Compound & Space group & Case & Functional & Remark & Result \\
\hline
MoNiP & No. 189 & - & DFT (r2SCAN) & - & Drude plasma frequency 2.7 eV; rms Fermi velocity √⟨v_F²⟩ 0.19 ×10⁶ m/s; total DOS at the Fermi level (both spins) 0.96 per eV per atom; electron-phonon coupling strength 0.78; electron–phonon transport coupling constant λ_tr 0.76; phonon energy ħω where cumulative λ_tr(ω) reaches λ_tr/2 22 meV \\
cubic barium tin oxide & No. 221 & - & DFT (r2SCAN) & - & Ba RMS displacement per axis at 0 K 0.035 Å; Sn RMS displacement per axis at 0 K 0.028 Å; O RMS displacement per axis at 0 K 0.061 Å \\
B2BaC2 & No. 140 & at 600 K & DFT (r2SCAN) & - & ω at 50% κ_ph accumulation 298 1/cm; ω at 90% κ_ph accumulation 675 1/cm \\
chalcopyrite As2BeGe & - & at 300 K & DFT (r2SCAN) & - & median MFP of heat-carrying phonons 330 nm; thermal-conductivity-weighted median phonon group velocity 2.9 km s⁻¹; median relaxation time of heat-carrying phonons 120 ps \\
AlF6H6KO2 & No. 205 & - & DFT (r2SCAN) & - & K RMS displacement per axis at 298 K 0.131 Å; Al RMS displacement per axis at 298 K 0.102 Å; O RMS displacement per axis at 298 K 0.140 Å; H RMS displacement per axis at 298 K 0.169 Å; F RMS displacement per axis at 298 K 0.138 Å \\
CaTiO3 & Imma & electrons & r²SCAN with spin–orbit coupling & - & S (900 K, doping 1e+18 cm⁻³) -766 uV/K; S (900 K, doping 1e+19 cm⁻³) -568 uV/K; S (900 K, doping 1e+20 cm⁻³) -372 uV/K; S (900 K, doping 1e+21 cm⁻³) -188 uV/K \\
rock-salt indium(III) nitride & - & free holes & HSE06 with spin–orbit coupling & - & S (600 K, doping 1e+18 cm⁻³) 826 uV/K; S (600 K, doping 1e+19 cm⁻³) 629 uV/K; S (600 K, doping 1e+20 cm⁻³) 430 uV/K; S (600 K, doping 1e+21 cm⁻³) 232 uV/K \\
HgTe2Zn & No. 8 & free holes & r²SCAN with spin–orbit coupling & The undoped crystal's own electrons and holes change the coefficient by 10 μV/K or more up to 10¹⁸ per cm³ at 600 K and up to 10¹⁹ at 900 K, and the second set's often at heavier doping and lower temperature too. Those values, of which some even have their sign reversed, hang on the gap, and on giving electrons and holes the same relaxation time. r2SCAN usually makes a gap too narrow. HSE06 gives these bands a gap of 0.72 eV & S (300 K, doping 1e+18 cm⁻³) 386 uV/K; S (300 K, doping 1e+19 cm⁻³) 215 uV/K; S (300 K, doping 1e+20 cm⁻³) 93 uV/K; S (300 K, doping 1e+21 cm⁻³) 28 uV/K \\
N3Sc2Zr2 & No. 12 & - & DFT (r2SCAN) & - & Drude plasma frequency 3.0 eV; rms Fermi velocity √⟨v_F²⟩ 0.40 ×10⁶ m/s; total DOS at the Fermi level (both spins) 0.30 per eV per atom; electron-phonon coupling strength 0.32; electron–phonon transport coupling constant λ_tr 0.32; phonon energy ħω where cumulative λ_tr(ω) reaches λ_tr/2 31 meV \\
Zr4NiP & P4/mcc & - & DFT (r2SCAN) & - & highest phonon energy ħω_max 39 meV \\
Ba3F2N2Sr & No. 8 & free holes & r²SCAN with spin–orbit coupling & The undoped crystal's own electrons and holes change the coefficient by 10 μV/K or more up to 10¹⁸ per cm³ at 900 K, and the second set's often at heavier doping and lower temperature too. Those values hang on the gap, and on giving electrons and holes the same relaxation time. r2SCAN usually makes a gap too narrow. HSE06 gives these bands a gap of 2.14 eV; The holes are so heavy that they may hop rather than move in bands, which the calculation assumes & maximum S²σ/τ at 300 K 13 ×10¹⁰ W/(m K² s); maximum S²σ/τ at 600 K 14 ×10¹⁰ W/(m K² s); maximum S²σ/τ at 900 K 14 ×10¹⁰ W/(m K² s) \\
forsterite (magnesium orthosilicate) & - & - & DFT (r2SCAN) & - & strongest infrared line wavenumber 876 1/cm; maximum IR mode intensity 668 km/mol; combined IR intensity of all vibrational modes 4212 km/mol; highest polar LO phonon frequency 1076 1/cm \\
CrO7P2Sr & No. 14 & at 600 K & r²SCAN+U & - & lattice thermal conductivity κ_L of an individual 100 nm crystallite along the a axis 1.2 W/mK; lattice thermal conductivity κ_L of an individual 100 nm crystallite along the b axis 1.6 W/mK; grain-interior phonon thermal conductivity parallel to c at 100 nm grain size 1.5 W/mK \\
AlHf2N MAX phase & - & - & DFT (r2SCAN) & - & ω_max 556 1/cm; DOS-weighted average phonon frequency ω_av 259 1/cm; Θ_D from the first moment of the phonon DOS 497 K; widest phononic band gap 121 1/cm; zero-point vibrational energy 48.2 meV/atom; specific heat at constant volume at 298 K 0.214 J/(g K) \\
potassium metatitanate (K2TiO3) & No. 63 & free holes & HSE06 with spin–orbit coupling & - & maximum S²σ/τ at 300 K 17 ×10¹⁰ W/(m K² s); maximum S²σ/τ at 600 K 36 ×10¹⁰ W/(m K² s); maximum S²σ/τ at 900 K 43 ×10¹⁰ W/(m K² s) \\
PRuS & No. 14 & - & DFT (r2SCAN) & - & rms vibrational amplitude of Ru in the a direction at 298 K 0.047 Å; rms vibrational amplitude of Ru in the b direction at 298 K 0.047 Å; rms vibrational amplitude of ruthenium in the c direction at 298 K 0.046 Å; rms vibrational amplitude of P in the a direction at 298 K 0.058 Å; rms vibrational amplitude of P in the b direction at 298 K 0.056 Å; rms vibrational amplitude of phosphorus in the c direction at 298 K 0.058 Å \\
Nb5Ga3 & I4/mcm & - & DFT (r2SCAN) & without LO-TO splitting & ω_max(Γ) 304 1/cm \\
Ni6O7 & No. 2 & at 300 K & r²SCAN+U & - & phonon thermal conductivity 9.7 W/mK; lattice thermal conductivity κ_l in the absence of isotopic disorder 9.8 W/mK; lattice thermal conductivity κ_L for 100 nm grains 6.2 W/mK; phononic thermal diffusivity 2.8 mm²/s; ρc_v 3.41 MJ/(m³ K); heat-capacity-weighted anharmonic linewidth (% of frequency) 1.6 \\
digallium pentatelluride (Ga2Te5) & No. 36 & - & r²SCAN with spin–orbit coupling & The undoped crystal's own electrons and holes change the coefficient by 10 μV/K or more up to 10¹⁹ per cm³ at 900 K, and the second set's often at heavier doping and lower temperature too. Those values hang on the gap, and on giving electrons and holes the same relaxation time. r2SCAN usually makes a gap too narrow. HSE06 gives these bands a gap of 1.12 eV & n_i at 600 K 3e+16 per cm³; n_i at 900 K 1.1e+18 per cm³ \\
CaNiO12P4 & No. 15 & - & r²SCAN+U and HSE06 & - & static dielectric constant κ 5.4 \\
AgInSe4Si & No. 82 & at 600 K & r²SCAN+rVV10 & - & lattice thermal conductivity κ_L of an individual 100 nm crystallite along the a axis 0.74 W/mK; lattice thermal conductivity κ_L of an individual 100 nm crystallite along the b axis 0.74 W/mK; grain-interior phonon thermal conductivity parallel to c at 100 nm grain size 0.64 W/mK \\
Lu2MgS4 & No. 227 & - & DFT (r2SCAN) & - & vibrational Helmholtz free energy at 50 K 37 meV/atom; vibrational Helmholtz free energy at 100 K 34 meV/atom; vibrational Helmholtz free energy at 200 K 17 meV/atom; vibrational Helmholtz free energy at 298 K -9 meV/atom; vibrational Helmholtz free energy at 600 K -133 meV/atom; vibrational Helmholtz free energy at 1000 K -355 meV/atom \\
kyanite-type Al2GeO5 & - & at 600 K & DFT (r2SCAN) & - & phonon thermal conductivity 9.6 W/mK; lattice thermal conductivity κ_l in the absence of isotopic disorder 9.6 W/mK; lattice thermal conductivity κ_L for 100 nm grains 6.4 W/mK; phononic thermal diffusivity 2.5 mm²/s; ρc_v 3.78 MJ/(m³ K); heat-capacity-weighted anharmonic linewidth (% of frequency) 2.0 \\
3R-WS2 & R3m & - & r²SCAN+rVV10 & - & percent change in lattice parameter a per 1% change in volume 0.09; percent expansion of the c axis for 1% volume expansion 0.82 \\